[r²SCAN+rVV10] amorphous TiSi2O6, one HCl molecule, at one cell's bottleneck, in a ring of 2 Ti, 4 Si and 6 O atoms, centred 1.8 Å from the nearest atom of the undisturbed glass, closest contact H to O 2.14 Å (remark: not checked against measurements; a learned potential made the glass; for the intact gas, which may also react with the glass; counted from a lower form of the glass): migration energy E_m (deepest site to the peak of the lowest-barrier path across the glass) = 1.82 eV
[r²SCAN on r²SCAN+rVV10 geometries] Si₂₈B₂₄N₅₄C₈H₁₀ model of amorphous SiBCN with 8 at.% hydrogen, one NO molecule (remark: not checked against measurements; the glass is a bond-switching model; the search can miss sites where the gas takes an electron or reacts; for the intact gas, which may also react with the glass; may be too low, as a cell with no path isn't counted; in some cells counted from a lower form of the glass, or what the saddle joins is unconfirmed, or the barrier is only a lower bound for its path, or the top is approximate, as no saddle converged, or a structure isn't fully relaxed, or another electronic state may be lower): median percolation barrier for diffusion through 4 glass cells, each measured from its deepest site = 1.18 eV